Compound & Symmetry & Theory & V/N [Å^3/atom] \\
\hline
PdFe & C2/m & PBE & 13.9 \\